{"formula": "Ca2GeN2", "sg": "Cmce", "xc": "DFT-r2SCAN", "dip position in the reflection spectrum [nm]": 610, "dip reflectivity R_dip [%]": 18}
{"formula": "Zr2Te3", "sg": "P21/m", "xc": "r²SCAN+rVV10", "dip position in the reflection spectrum [nm]": 600, "dip reflectivity R_dip [%]": 33}
{"formula": "BaLa3Au4", "sg": "Pm", "xc": "DFT-r2SCAN", "dip position in the reflection spectrum [nm]": 420, "dip reflectivity R_dip [%]": 29}
{"formula": "Ba8Pd3Pt", "sg": "R-3m", "xc": "r²SCAN+rVV10", "dip position in the reflection spectrum [nm]": 420, "dip reflectivity R_dip [%]": 26}